## AuGaO$_{3}$ (Pmma), gap: HSE06, wavelength: 589, thickness: 500
PBE with spin-orbit coupling, by independent particles and with the shift to HSE06's gap, where absorption reaches 1 per μm results
remark: by direct transitions alone, 0.22 eV above the indirect gap
E(α = 1 μm⁻¹) with SOC: 2.94 eV